We ran HSE06 on the Cu_{i}-Ca_{Al} complex in alpha-Al2O3 (space group R-3c, #167) (charge +2, spin 1, about C1 symmetry, nucleus: Al with 6 O at 1.80 to 1.99 Å and 1 Cu at 2.27 Å, 2.27 Å from the atom with the most spin) (remark: the isotropic part lacks core polarization) and found that its smallest-magnitude principal value of the ²⁷Al hyperfine tensor is -4.60 MHz, its principal ²⁷Al hyperfine coupling of second-largest magnitude is -6.48 MHz and its aluminum-27 A-tensor principal value with the largest magnitude is -6.56 MHz.